Computed values

Formula  Symmetry  System  Functional  Remark  Result  lab value
BiLa<sub>6</sub>AsO<sub>12</sub>  R-3  -  PBEsol+D3  doubtful: it includes the strain energy of another functional's geometry  energy of mixing from La3BiO6 and La3AsO6 in the R-3 structure -17.96 meV/atom  -
HgZn2Se3  Cc  -  DFT-PBEsol  -  bulk modulus 60 GPa  -
WMoPt4  P4/mmm  +1.6% uniaxial strain along [001]  DFT-r2SCAN  -  lattice constant a 2.746 Å; lattice constant c 12.22 Å; density 19.10 g/cm³; mean distance to the nearest neighbour 2.746 Å; shortest distance from W to its first shell of neighbours 2.746 Å; longest distance from W to its first shell of neighbours 2.749 Å  -
Zn<sub>2</sub>AgK<sub>3</sub>Se<sub>4</sub>  Cm  -  DFT-HSE06  doubtful  hole mass (harmonic mean over directions) 4.757 m_e  -
Na4BaAs2  R-3m  -  DFT-PBEsol  -  hole mass (harmonic mean over directions) 0.615 m_e; shear modulus (Hill average) 17.62 GPa; Young's modulus (Hill average) 43.70 GPa; elastic constant C11 59.65 GPa; elastic constant C12 19.48 GPa  -
NiB<sub>4</sub>  R-3m  (0001) plane strained biaxially by +2%  DFT-HSE06  without LO-TO splitting  highest zone-center phonon frequency 978 cm-1  -
Ti<sub>2</sub>Ge<sub>2</sub>O<sub>7</sub>  C2/m  at the lattice parameters of Ti<sub>2</sub>Si<sub>2</sub>O<sub>7</sub>  AM05  -  net magnetic moment 0.2 μB/atom  -
Pt<sub>3</sub>Co  C2/m  (001) plane strained biaxially by +2.4%  HSE12s  -  density of states within about 0.2 eV of the Fermi level 0.423 states/eV per atom; spin polarisation near the Fermi level -34.14 %; largest spin moment on one atom 2.644 μB; energy relative to the unstrained cell 16.02 meV/atom; mean in-plane stress, positive in tension 7.007 GPa  unstrained Pt3Co (Cu3Au type, Pm-3m): ordered moment = 1.64 μB (for Co, atomically ordered)